Simulation summary

According to DFT-PBEsol, orthorhombic Ca3PbF8 (calcium lead fluoride) in Cmmm, orthorhombic (biaxially strained by -3% in the (001) plane) has a strain-induced change in total energy of 11.12 meV per atom and a half-trace of the in-plane stress tensor (compression negative) of -4.290 GPa. At the PET-MAD-S 1.6 (machine-learned potential) level, SnGeO4 in Cmmm (+1% biaxial strain in the (001) plane) shows a strain-induced change in total energy of 2.357 meV per atom and a half-trace of the in-plane stress tensor (compression negative) of 3.469 GPa. At the PET-OMat-S (machine-learned potential) level, CoPt2NiAl4 in I4mm (+2% biaxial strain in the (001) plane) shows a strain-induced change in total energy of 1.791 meV per atom and a half-trace of the in-plane stress tensor (compression negative) of 1.147 GPa. According to DFT-PBEsol, orthorhombic ordered Hf0.5Ti0.5O2 in Pmn2_1, orthorhombic (biaxially strained by +1.5% in the (001) plane) has a strain-induced change in total energy of 2.554 meV per atom and a half-trace of the in-plane stress tensor (compression negative) of 1.556 GPa. At the MACE-MPA-0 (machine-learned potential) level, orthorhombic BaTiO3 (barium titanium oxide) in Amm2, orthorhombic (biaxially strained by +2% in the (001) plane) shows a strain-induced change in total energy of 9.580 meV per atom and a half-trace of the in-plane stress tensor (compression negative) of 5.426 GPa. According to SevenNet-0+D3(BJ) (machine-learned potential), trigonal MgCdZn2O4 (magnesium cadmium zinc oxide) in P3m1, trigonal (ε_[11-20] = +0.75%, uniaxial) has a strain-induced change in total energy of 0.205 meV per atom and an axial stress under uniaxial loading (tensile positive) of 0.661 GPa. At the PET-OMat-S+D3(BJ) (machine-learned potential) level, triclinic ordered Sb2Se0.5Te2.5 in P1, triclinic (under biaxial strain of +3% in the (100) plane, other dimensions fixed) shows a strain-induced change in total energy of 10.63 meV per atom and a half-trace of the in-plane stress tensor (compression negative) of 1.675 GPa. At the TPSS level, SiSn in P63mc (+1% biaxial strain in the (0001) plane) shows a strain-induced change in total energy of 2.371 meV per atom and a half-trace of the in-plane stress tensor (compression negative) of 1.307 GPa.